Simulation summary

Task: estimate the HSE06-D3(BJ)//r2SCAN+rVV10 result for the ligand transfer Cl* + Hhfac → hfac* + HCl, which hands hfac to a top Ga atom (originally bonded to 3 N and 2 Cl) on GaN(0001), with three Cl for every four top Ga atoms (1.05 nm² cell) (remark: not checked against measurements; the polar slab has an unscreened field).
Answer: adsorption energy before reaction (negative if bound) -0.44 eV and reaction energy from the separated reactants to the separated products, in the surface's lowest form found 0.47 eV